Calculated properties

formula	symmetry	case	theory	remark	result
short-circuited Pt(111)/wurtzite Al₀.₆₇Sc₀.₃₃N(0001)/Pt(111) capacitor	-	8 cation planes thick, ordered alloy with zigzag chains of the rarer cation, fcc Pt strained to fit the film, abrupt single-domain model, with Sc in place of all the outermost cations at its top interface, polarized away from the top interface, planes counted from the interface that the polarization points away from	r2SCAN+rVV10	not checked against measurements	out-of-plane component of the cation–anion relative polar displacement for cation layer 7 0.49 Å; out-of-plane component of the cation–anion relative polar displacement for cation layer 8 0.55 Å
A-type La₂O₃	-	point defect Sb_{La}, overall spin moment 0 μB when the defect charge is +2, 1 μB when it is +1, metastable arrangement when it is +1	HSE	one charge is never the lowest (negative U); one vibration describes it poorly; from an extrapolated curve; such barriers missed their lab check, and real ones can be far lower	height of the crossing point above the initial-state minimum in the configuration coordinate diagram, electron capture at q = +2 0.06 eV
an O vacancy with added F near the interface of orthorhombic Hf0.5Zr0.5O2(100) on amorphous SiO2	-	1.8 Å into the orthorhombic Hf0.5Zr0.5O2 from interface 1	HSE	one site in one model; this method missed its lab check	CTL (+1/0) relative to the o-Hf₀.₅Zr₀.₅O₂ VBM 5.08 eV
Mo(CH₂CHCHCH₂)₃* → Mo(CH₂CHCHCH₂)₂* + CH₂CHCHCH₂* on Mo(110) precovered with 11.4 H atoms/nm²	-	slab cell with a surface area of 1.75 nm²	RPBE//rev-vdW-DF2	the barrier may be far too high, as the path may not begin at the reactant's lowest pose	E_a,app (from the gas-phase reactant) 1.68 eV
α-quartz SiO₂	P3₂21	N_{O}-Ga_{Si} pair, most stable geometry for each charge state	DD-r2SCAN	the supercell may bias an open shell's anisotropy; depends on the cell's size; not checked against measurements	change in formation energy per unit tensile biaxial strain in the (001) plane for charge state +1 with the Fermi level at the valence band maximum -53 meV/%; rate of change of the formation energy with uniaxial-stress tensile strain along [100], q = +1, Fermi energy at the valence band edge, lowest value over orientations -104 meV/%; maximum strain derivative of the defect formation energy over orientations, uniaxial tension along [100], charge state +1, Fermi level at the VBM 75 meV/%
HfO₂(001) (monoclinic, clean surface)	-	ordered monolayer of the carboxylic acid C12H24O3 (R-COOH → RCOO* + H*, R = 11-hydroxyundecyl, H* on a surface anion), molecules packed at 2.53 per nm², 2 to a cell	rev-vdW-DF2	this kind of calculation missed its lab check; includes a rearrangement of the surface	coating thickness t (highest atom of the surface before coating to highest atom of the monolayer, H ignored) 8.5 Å
otherwise H-passivated (110) surface of Si	-	band of the antisymmetric Si-H stretch of SiH3 bonded to Si (one mode per cell) at the reacting site after the step Si2H6(g) → Si2H5* + H* (at two bonded surface atoms (bare Si and bare Ge)), 1.3 nm² per periodic cell	r2SCAN+rVV10	the product may have lower forms	harmonic vibrational wavenumber ν̃ 2226 cm-1; Morse estimate of the anharmonic vibrational wave number 2149 cm-1; harmonic wavenumber ν̃ of the deuterated analogue (D instead of H) 1609 cm-1
ZrB2	P6/mmm	Hf migration by the vacancy mechanism, on Zr's site, paired with a vacancy of Zr	optB86b-vdW on r2SCAN geometries	not checked against measurements; activation energies built on it missed their lab check	E_m in the (001) plane 6.15 eV; upper bound on the 3D migration barrier 8.30 eV; energy of the highest solute–vacancy exchange transition state above the lowest-energy solute–vacancy pair 6.15 eV
hydrolysis of the Si–O bond of Si(CH₃)(OH)₂-OSiH₃ (a low-k organosilicate cluster model) in aqueous solution	-	no further explicit solvent waters, etchant at 1 M, associative pathway	LC-ωPBE-D3(BJ)/SMD//B3LYP-D4	this method missed its lab check	ΔG‡ at 25 °C (maximum rise in G from the reactants or any prior minimum) 153.4 kJ/mol; log₁₀(k_TST/s⁻¹) per bond (pure H₂O, 25 °C) -14.1
ZrSi₂ (zirconium silicide)	Cmcm	unsupported Ø 0.83 nm nanowire with [100] axial orientation, made, 12-atom Zr₄Si₈ repeat unit, axial transport at 300 K	r²SCAN	not checked against measurements; partly reconstructed from the ideal cut	ballistic conductance at -0.2 eV relative to the Fermi level 1.84 G₀; ballistic conductance at -0.1 eV relative to the Fermi level 2.10 G₀; ballistic conductance at +0.1 eV relative to the Fermi level 2.04 G₀; ballistic conductance at +0.2 eV relative to the Fermi level 2.76 G₀
SiH3(NMe2) adsorbed on AlN(10-10), with one NH2 on each top Al and one H on each top N	-	molecular adsorbate, areal density 1.08 nm⁻²	r2SCAN+rVV10	-	shortest N-H···N hydrogen bond length, from surface H to acceptor N 2.32 Å; largest-magnitude change in Si-H bond length on adsorption (signed) -0.014 Å; largest-magnitude change in Si-N bond length on adsorption (signed) 0.010 Å
AlP:Ge (F-43m, [Ge] = 1.5×10²¹ cm⁻³, 6.25% of the P sublattice)	-	periodic charge-neutral doping, pristine r2SCAN lattice constants, SOC not included	HSE06 on r2SCAN geometries	not checked against measurements; its carriers are neither clearly free nor bound	CBM shift upon doping, with host-core alignment 0.058 eV; Bloch character retained by the conduction band edge 99 %; Ge contribution to the conduction band minimum 2.5 %
clean Rh(111)	-	band of the Al-Cl stretch of Cl bonded to Al and Rh (one mode per cell) at the reacting site after the step AlCl3 → AlCl2* + Cl*, 1.0 nm² per periodic cell	GGA-PBEsol	the product may have lower forms	average length of the stretching bonds 2.254 Å
a-GaZnO (Ga:Zn = 1:1)	-	O atom (of a hydroxyl; neighbours Ga at 1.87 Å (which has 4 O), Zn at 2.00 Å (4 O); H at 0.966 Å; 0.97 Å from the defect) at interstitial H (charge +1; as a hydroxyl; nearest metals Ga at 2.4 Å, Zn at 2.6 Å, Ga at 3.2 Å, Zn at 3.4 Å and Zn at 3.6 Å), 1 eV broadening, energies calibrated against the measured ZnO peak	r2SCAN with a full core hole	not checked against measurements; a learned potential made the glass; includes a lasting rearrangement of the glass	O K-edge peak absorption cross section (single peak) 1.60 Mb
amorphous oxide with a metal composition of In:Ga:Zn = 1:3:6	-	Ga atom (bonded to 4 O; 3.96 Å from the defect) at an O vacancy with one H 4.2 Å away (charge -1; as H on metal; the missing O was bonded to 1 Ga and 3 Zn; the metals nearest to the vacant site are Zn at 1.4 Å, Zn at 1.4 Å, Zn at 1.6 Å, Zn at 3.4 Å and Zn at 3.4 Å)	r²SCAN	such values missed their lab check; a learned potential made the glass; metals trap two of the electrons, and in HSE06 such forms are almost never as stable as charge +1	⁷¹Ga quadrupole coupling constant (C_Q) -21.0 MHz; quadrupolar asymmetry parameter η_Q 0.39
commensurate Si on Si₀.₇₅Ge₀.₂₅(001)	-	Si atom (bonded to 3 Si at 2.36 Å and 1 Ge at 2.40 Å; 4.1 Å from the defect's centre; 7.6 Å into the Si0.75Ge0.25 from the interface) at interstitial H (charge +1; 8.2 Å into the Si0.75Ge0.25 from the interface) in a stack	HSE06 ΔSCF	atoms' shifts narrowly missed their lab check; one small model of the interface; the frozen core made Si's shifts 12% too large in test molecules	Si 2p chemical shift relative to the same atom in the absence of the defect 0.29 eV
aqueous [Hf(C3H2O4)(OH)(H2O)5]⁺	-	square antiprismatic, singlet, ligand bound by 2 carboxyl O; ligand, in any protonation state: malonate	B3LYP-D4/C-PCM with no outer waters	-	highest harmonic vibrational frequency 3841 cm-1
an O vacancy with added 2 H near the interface of amorphous HfO2 on amorphous SiO2	-	2.0 Å into the amorphous HfO2 from interface 1	TASK	one site in one model; the same calculation in HSE06 missed its lab check	ε(+2/0) − E_VBM, a-HfO₂ 3.21 eV
clean W(110)	-	band of the C-C stretch of CH2 bonded to C and Ru (mixed with the C-C stretch of CH3 bonded to C; one mode per cell) at the reacting site after the step Ru(dmbd)(CO)3 → Ru(dmbd)(CO)2* + CO* (dmbd = 2,3-dimethylbutadiene), 1.1 nm² per periodic cell	GGA-PBEsol	such values missed their lab check in r2SCAN+rVV10; the product may have lower forms	harmonic vibrational wavenumber ν̃ 1280 cm-1
Pb2ZrTiO6	R3m	vanadium (V, which isn't a vacancy) on Ti's site, with the pure elements as reservoirs	r2SCAN with HSE06 band edges	not checked against measurements	formation energy with the Fermi level at midgap 2.21 eV; thermodynamically stable charge state at E_F = E_VBM + E_g/2 1 e
gas-phase formation of SiCl₂(CH₃)₂ and Al(CH₃)₂Cl from SiCl₃CH₃ and Al(CH₃)₃ via ligand exchange	-	-	transition-state theory with Eckart tunneling on CCSD(T)//ωB97X-D3(BJ)	not checked against measurements	log10 k_HPL at 100 °C (k in cm³/molecule/s) -28.0; log10 k_HPL at 200 °C (k in cm³/molecule/s) -25.4; log10 k_HPL at 300 °C (k in cm³/molecule/s) -23.6; log10 k_HPL at 400 °C (k in cm³/molecule/s) -22.4
ScAl	Pm-3m	free-standing 1.91 nm thick (110) film, 8 atomic layers	RPBE on rescaled r2SCAN geometries	not checked against measurements	excess energy with respect to bulk at 0 K 0.148 eV per atom; excess energy normalized by the nominal surface area at 0 K 1.15 J/m2
V_O–F complex near the Ge(001)/Al₂O₃ interface	-	depth 0.4 Å into a-Al₂O₃ above interface 1, the upper Ge(001) face	HSE	one site in one model	net spin moment, q = +1 0.00 Bohr magnetons; shortest interatomic distance from the F atom to a bonded neighbour, Al, charge state +1 1.845 Å; IAO partial charge on F (charge state +1) -0.52 e
a-GaZnO (Ga:Zn = 5:1)	-	O atom (bonded to 3 Ga; 2.34 Å from the defect) at an O vacancy holding one H (charge -1; as H on metal; the missing O was bonded to 2 Ga and 2 Zn; nearest metals Zn at 1.6 Å, Ga at 1.8 Å, Ga at 2.1 Å, Zn at 2.2 Å and Ga at 3.2 Å)	r²SCAN	not checked against measurements; a learned potential made the glass; metals trap two of the electrons; without the cell's charged background, about 0.2 eV higher per unit of positive charge; with the core hole its sign may differ	O 1s binding energy shift in the initial-state approximation, relative to the O mean in the pristine film -0.34 eV; initial-state O 1s core-level binding energy shift relative to the same atom in the defect-free structure -0.69 eV